Simulation summary

compound & space group & system & method & remark & ω$_{max}$(Γ) [cm-1] \\
\hline
SO$_2$Cl$_2$ & Fdd2 & under an applied pressure of 4 GPa & PET-OMat-S+D3(BJ) (machine-learned potential) & without LO-TO splitting & 1348 \\